Formula, Symmetry, System, Method, Remark, Result
AlCo4Nb, "F-43m, cubic", "Cd_{Al}, 1-in-4 replacement", DFT (r2SCAN), -, unit cell dimension a 6.721 angstrom; avg. dopant–NN distance (16 neighbors) 2.841 angstrom; relative change in mean atomic volume 1.460 %
ordered Sc0.25In0.25Al0.5N, "P3m1, trigonal", "neutral Va_{Al} (site 1 of 4), 48-atom supercell", DFT (r2SCAN), doubtful: the result may have an error that comes from the set-up or the analysis, mean outward relaxation of the nearest neighbours around the defect 1.293 angstrom
CoKCl3, -, "(10-10) slab, about 12 Å thick, orientation given in the ordered crystal's axes, with rubidium in place of the outermost potassium", DFT (PBEsol), -, average distance from each atom to its closest neighbor 2.561 angstrom; thickness d from the bottommost to the topmost atom 9.647 angstrom; nearest-neighbour separation between a substitutional atom and the host film 3.216 angstrom
Sc5Ag4In, P4/mmm, -, PET-OMAD-S (machine-learned potential), -, V/N 19.8 Å³ per atom
PtCo3Hf12, "Fm-3, cubic", -, BEEF-vdW, -, electronic DOS in a window of about ±0.4 eV centered on the Fermi energy 1.299 states/eV per atom
Ga13Pb2Al10N25, P1, middle pair, DFT (r2SCAN), -, calculated largest spacing between adjacent energy levels near the Fermi level 1.767 eV; calculated energy gap between occupied and unoccupied states 0.313 eV
PdNiAuIn2, P3m1, -, DFT (PBEsol), without LO-TO splitting, highest Γ-point phonon frequency 234 cm-1
ordered Hf0.8Zr0.2C, "I4/mmm, tetragonal", -, DFT (r2SCAN), -, unit cell dimension a 3.293 angstrom; lattice parameter c 23.26 angstrom; ρ 11.39 g/cc; average distance from each atom to its closest neighbor 2.317 angstrom; shortest interatomic distance 2.311 angstrom